SbTeCl₉ (No. 173) by an independent-particle absorption spectrum (r²SCAN+D4, shifted to HSE06's gap) (remark: by direct transitions alone, 0.05 eV above the indirect gap) → threshold energy hν for an absorption coefficient of 1 per micron 3.22 eV
CsNbB2O6 (Cm) by optB86b-vdW → magnetization M 0.00 μB per atom
B1 strontium sulfide by r²SCAN with independent particles and HSE06's gap → high-frequency dielectric constant ε_∞ in the independent-particle approximation 4.24, Abbe number V_d 19.0, spread of the absorption onset energy E_onset between polarisations 0.00 eV, abs. coeff. (589 nm) 0.00 per μm [experimental value: electronic permittivity = 4.36 (rock-salt)]
YRhP (No. 194) by DFT-r2SCAN → mean atomic volume 18.6 Å³/atom
RbHfS2 (P63/mmc) by r²SCAN+rVV10 → width of the transparency window above the lowest plasmon 0.53 eV, energy width of the hyperbolic regime 1.23 eV, C* 14, L* colour parameter 46, a* (redness/greenness) -6, CIE b* -12
Ta₄NiSi (No. 97) by a sum over the Fermi surface (r²SCAN on LDA's structure, without spin-orbit coupling) → resistivity–mean free path product along the least favorable axis 33.8 10⁻¹⁶ Ω m², transport spin polarization (negative if minority spins dominate) 0.0 %
Hg₃Te₂I₂ (No. 5) by DD-r²SCANH with spin-orbit coupling → smallest vertical gap relative to the band gap E_g, both from DD-r2SCANH 0.01 eV
PdCd₃ (No. 139) by DFT-r2SCAN → solar absorptance α_s (flat surface) 27 %, −ε_1/ε_2 at 300 nm 0.71, reflectance at 300 nm 55 %, visible light transmittance of a film 10 nm thick 27 %, difference in reflectivity between polarization directions at a wavelength of 300 nm 0 points